Computed values

| crystal | case | functional | result |
|---|---|---|---|
| aqueous [Ni(C8H4O4)(H2O)5] | octahedral, triplet, ligand bound by 1 carboxyl O; ligand, in any protonation state: phthalate | B3LYP-D4/C-PCM with no outer waters | r(Ni–O_carboxyl) 2.016 Å; distance from Ni to the nearest coordinated water oxygen 2.087 Å; greatest nickel–oxygen bond length to an aqua ligand 2.109 Å |
| aqueous-phase [Ni(C₂H₃O₂)(H₂O)₅]+ | octahedral, triplet, ligand bound by 1 carboxyl O; ligand, in any protonation state: acetate | B3LYP-D4/C-PCM with no outer waters | r(Ni–O_carboxyl) 2.039 Å; distance from Ni to the nearest coordinated water oxygen 2.094 Å; greatest nickel–oxygen bond length to an aqua ligand 2.105 Å |
| [Ni(C₂H₂O₂S)(H₂O)₄] in water | octahedral, triplet, ligand bound by 1 carboxyl O and 1 thiol S; ligand, in any protonation state: thioglycolate | B3LYP-D4/C-PCM with no outer waters | r(Ni–O_carboxyl) 2.026 Å; bond length from Ni to the ligand's thiol S 2.356 Å; distance from Ni to the nearest coordinated water oxygen 2.138 Å; greatest nickel–oxygen bond length to an aqua ligand 2.155 Å |
| aqueous [Ni(C6H5O7)(H2O)3]⁻ | octahedral, triplet, ligand bound by 1 alcohol OH and 2 carboxyl O, protonated at coordinated alcohol O; ligand, in any protonation state: citrate | B3LYP-D4/C-PCM with no outer waters | r(Ni–O_carboxyl) 2.037 Å; bond length from Ni to the ligand's alcohol OH 2.051 Å; distance from Ni to the nearest coordinated water oxygen 2.104 Å; greatest nickel–oxygen bond length to an aqua ligand 2.114 Å |
| [Ni(C₂H₄NO₂)₂(H₂O)₂] in water | octahedral, triplet, ligand bound by 2 amine N and 2 carboxyl O; ligand, in any protonation state: glycinate | B3LYP-D4/C-PCM with no outer waters | r(Ni–O_carboxyl) 2.068 Å; d(Ni–N_amine) 2.085 Å; nickel–water bond length 2.158 Å |